Calculated properties

a-Si–N–H (69 at.% Si, 16 at.% N and 15 at.% H, mass density 2.211 g cm⁻³)
functional: r2SCAN+rVV10
remark: a learned potential made the glass
tensile modulus: 101.772 GPa
average CN: 3.800
bond length averaged over all bonds: 2.186 angstrom
ΔE_form: -0.074 eV/atom
calculated pressure: -1.122 GPa

a-O9Si91 (mass density 2.335 g cm⁻³)
functional: r2SCAN+rVV10
remark: a learned potential made the glass
tensile modulus: 113.343 GPa
bond length averaged over all bonds: 2.289 angstrom
ΔE_form: -0.121 eV/atom
calculated pressure: 0.537 GPa

a-Si–B–N–H (18 at.% Si, 39 at.% B, 22 at.% N and 21 at.% H, mass density 2.018 g cm⁻³)
functional: r2SCAN+rVV10
remark: a learned potential made the glass
tensile modulus: 118.063 GPa
average CN: 3.973
bond length averaged over all bonds: 1.764 angstrom
ΔE_form: -0.366 eV/atom
calculated pressure: 0.133 GPa

amorphous N52Si48 at 2.539 g/cm³
functional: r2SCAN+rVV10
remark: a learned potential made the glass
tensile modulus: 183.357 GPa
bond length averaged over all bonds: 1.813 angstrom
ΔE_form: -0.859 eV/atom
calculated pressure: -6.007 GPa

a-Si0.48B0.27N0.25 (mass density 2.576 g cm⁻³)
functional: r2SCAN+rVV10
remark: a learned potential made the glass
tensile modulus: 169.360 GPa
average CN: 3.780
bond length averaged over all bonds: 1.940 angstrom
ΔE_form: -0.243 eV/atom
calculated pressure: 1.510 GPa

amorphous Si51N49 at 2.488 g/cm³
functional: r2SCAN+rVV10
remark: a learned potential made the glass
tensile modulus: 176.508 GPa
average CN: 3.440
bond length averaged over all bonds: 1.852 angstrom
ΔE_form: -0.791 eV/atom
calculated pressure: -4.987 GPa

a-Si–C–H (42 at.% Si, 40 at.% C and 18 at.% H, mass density 2.102 g cm⁻³)
functional: r2SCAN+rVV10
remark: a learned potential made the glass
tensile modulus: 135.878 GPa
bond length averaged over all bonds: 1.921 angstrom
ΔE_form: 0.163 eV/atom
calculated pressure: -6.469 GPa

amorphous B55H45 at 1.846 g/cm³
functional: r2SCAN+rVV10
remark: a learned potential made the glass
tensile modulus: 172.932 GPa
average CN: 6.304
bond length averaged over all bonds: 1.760 angstrom
ΔE_form: 0.090 eV/atom
calculated pressure: 19.136 GPa

a-B13C87 (mass density 2.632 g cm⁻³)
functional: r2SCAN+rVV10
remark: a learned potential made the glass
tensile modulus: 403.653 GPa
average CN: 3.408
bond length averaged over all bonds: 1.513 angstrom
ΔE_form: 0.549 eV/atom
calculated pressure: 4.106 GPa

a-B–C–H (61 at.% B, 33 at.% C and 6 at.% H, mass density 1.824 g cm⁻³)
functional: r2SCAN+rVV10
remark: a learned potential made the glass
tensile modulus: 191.145 GPa
average CN: 4.272
bond length averaged over all bonds: 1.677 angstrom
ΔE_form: 0.337 eV/atom
calculated pressure: -4.153 GPa

a-B0.66N0.25Si0.09 (mass density 2.382 g cm⁻³)
functional: r2SCAN+rVV10
remark: a learned potential made the glass
tensile modulus: 236.011 GPa
average CN: 4.263
bond length averaged over all bonds: 1.712 angstrom
ΔE_form: -0.262 eV/atom
calculated pressure: -0.778 GPa

a-C–H (53 at.% C and 47 at.% H, mass density 1.947 g cm⁻³)
functional: r2SCAN+rVV10
remark: a learned potential made the glass
tensile modulus: 156.878 GPa
average CN: 3.539
bond length averaged over all bonds: 1.485 angstrom
ΔE_form: 0.129 eV/atom
calculated pressure: 13.769 GPa